Simulation summary

crystal & theory & remark & enthalpy of reaction at 298 K [kJ/mol] \\
\hline
homogeneous gas-phase protolytic reaction between Ga(CH3)(NH2)2 and NH3 producing Ga(NH2)3 and CH4 & r2SCAN-D4//ωB97X-D3(BJ) & - & -40.2 \\
gas-phase ligand exchange AlH(CH3)2 + HN(CH3)2 → AlH(N(CH3)2)(CH3) + CH4 & CCSD(T)//ωB97X-D3(BJ) & - & -105.1 \\
gas-phase ligand-exchange reaction PtCl2(CO)2 + In(CH3)3 → Pt(CH3)Cl(CO)2 + In(CH3)2Cl & PW6B95-D3(BJ)//ωB97X-D3(BJ) & not checked against measurements & -98.9 \\
the gas-phase ligand exchange WBr5 + GeH4 → WHBr4 + GeH3Br & r2SCAN-D4//ωB97X-D3(BJ) & not checked against measurements; strong spin-orbit coupling is left out & 8.4 \\